| Formula | Symmetry | Theory | Result |
|---|---|---|---|
| BaPt<sub>2</sub>B<sub>2</sub> | I4/mmm, No. 139 | DFT (r2SCAN) | density 10.27 g/cm³; mean distance to the nearest neighbour 2.423 Å; lattice constant a 3.819 Å; lattice constant c 12.18 Å; mean distance from the Pt site to its 4 nearest neighbours 2.195 Å |
| SrLa<sub>2</sub>PbO<sub>6</sub> | R-3, No. 148 | hybrid DFT (HSE06) | density 6.670 g/cm³; mean distance to the nearest neighbour 2.245 Å; lattice constant a 6.194 Å; lattice constant c 15.03 Å; mean distance from the Pb site to its 6 nearest neighbours 2.179 Å |